At the harmonic transition-state theory on r2SCAN+rVV10//rev-vdW-DF2 level, the reaction NiCp(NO)* + O* → Ni(cyclo[CCHCHCHCH])(NO)* + OH* on Ni(111) (remark: the same calculation in rev-vdW-DF2 missed its lab check on barriers) shows a log10 of the forward rate constant in s⁻¹ (200 °C, per site at unit coverages) of 3.0, a log10 of the forward rate constant in s⁻¹ (300 °C, per site at unit coverages) of 4.6 and a log10 of the forward rate constant in s⁻¹ (400 °C, per site at unit coverages) of 5.8.

According to rev-vdW-DF2, SiCl₃OH on Si-terminated Mo₃Si(110) (remark: this method missed its lab check) has an adsorption energy (negative if bound) of -0.58 eV and a formation energy (against H2O(g), SiH4(g), HCl(g) and H2(g)) of -3.86 eV.